Calculated properties

We ran r2SCAN-L on tetragonal BaMgAg (space group P4/nmm) and found that its density of states within about 0.2 eV of the Fermi level is 0.900 states/eV per atom.